Computed values

When scandium replacing zirconium (next to 6 N) in Zr3CN2 (space group P-3m1) (1/12 substitution) is calculated with GGA-PBEsol, the ΔE_sub is -0.4 eV.

We ran vdW-DF-cx on cadmium replacing gallium (site 1 of 2) in InGa2P3 (space group P3m1) (1/8 substitution) (remark: doubtful: it includes the strain energy of another functional's geometry) and found that its ΔE_sub is 1.3 eV.

When phosphorus replacing nitrogen (site 6 of 6) in Hf2ZrTa3N6 (space group P3m1) (1/24 substitution) is calculated with SevenNet-l3i5 (machine-learned potential), the ΔE_sub is 2.2 eV.

We ran GGA-PBEsol on Bi substituting for Te in Pb2TeS (space group P4/mmm) (1 in 8) and found that its ΔE_sub is 1.4 eV.

When molybdenum replacing tantalum in TaNbO5 (space group Pm) (1/4 substitution) is calculated with PW91 (remark: doubtful: it includes the strain energy of another functional's geometry), the ΔE_sub is 3.7 eV.

When indium replacing germanium (site 2 of 3) in ordered Ge1.5Si1.5N4 (space group Cc) (1/6 substitution) is calculated with PET-OMat-S (machine-learned potential), the ΔE_sub is 2.6 eV.

When aluminum replacing indium in InGaNAs (space group I2_12_12_1) (1/8 substitution) is calculated with PET-OMAD-S (machine-learned potential), the ΔE_sub is -1.2 eV.

We ran PET-OMAD-S+D3(BJ) (machine-learned potential) on chlorine replacing sulfur (4-fold site) in PbSbS2Br (space group C2/m) (1/12 substitution) and found that its ΔE_sub is -0.5 eV.

When N substituting for O (next to 1 Ge, 1 Si and 1 Ti) in SnGeTiSiO8 (space group Imm2) (1 in 24) is calculated with MACE-MPA-0 (machine-learned potential), the ΔE_sub is 4.4 eV.

When lead replacing silver in La2AgCuSi2 (space group P-6m2) (1/4 substitution) is calculated with PBE+D3 (remark: doubtful: it includes the strain energy of another functional's geometry), the ΔE_sub is 0.1 eV.

When niobium replacing molybdenum (site 1 of 2) in MoSiC2 (space group P3m1) (1/8 substitution) is calculated with MACE-MPA-0 (machine-learned potential), the ΔE_sub is -0.6 eV.

We ran SevenNet-0 (machine-learned potential) on sulfur replacing nitrogen (site 1 of 2) in beta-trisilicon tetranitride (1/16 substitution) and found that its ΔE_sub is 3.3 eV.

We ran MACE-MPA-0 (machine-learned potential) on oxygen replacing nitrogen (next to 2 Hf, 2 Ti and 2 Zr) in HfZr2TiN2 (space group Amm2) (1/8 substitution) and found that its ΔE_sub is -1.6 eV.

We ran PET-OMAD-S (machine-learned potential) on bismuth replacing tellurium in TaMoSe2Te2 (space group P-6m2) (1/8 substitution) (remark: doubtful: it includes the strain energy of another functional's geometry) and found that its ΔE_sub is 1.0 eV.

When B substituting for Ge in GeSiS4 (space group I-4) (1 in 5) is calculated with MACE-MPA-0 (machine-learned potential), the ΔE_sub is 0.6 eV.

When germanium replacing aluminum (11-fold site) in Cu2Al3 (space group P-3m1) (+1.6% biaxial strain in the (0001) plane, 1/27 doping) is calculated with GGA-PBE, the ΔE_sub is 0.7 eV.